Calculated properties

thermal ALD of Cu on Cu(111) with an [Cu(Me-amd)]2 half-cycle then a N₂H₄ half-cycle (doses: 10 Pa for 2 s then 100 Pa for 10 s, with 5 s purges, Me-amd: N,N'-dimethylacetamidinate) was studied in a mean-field microkinetic model on rev-vdW-DF2 (worse than guessing on published processes) (remark: this model missed its lab check; the precursor already loosens a ligand as it lands; the model has no sink for the precursor's carbon, so any that stays limits growth; unlimited, CVD-like growth from an endless supply of gas), where its net Cu loading per cycle at T = 300 °C equals 24000 atoms/nm².